- single fluorine atom on the (0001) face of hafnium: DFT-PBEsol distance to the nearest Hf atom (at the easiest hop's saddle) 2.15 Å, height above the clean surface's outermost atom (at the easiest hop's saddle) 1.45 Å, magnitude of its Hirshfeld spin moment (at the easiest hop's saddle) 0.00 μB